Formula	Space group	Method	Density of states within about 0.2 eV of the Fermi energy [states/eV per atom]
rhombohedral ordered PbGe0.75Sn0.25	No. 160	r²SCAN	0.154
cubic ScCo2Al	No. 225	v2-sregTM	0.139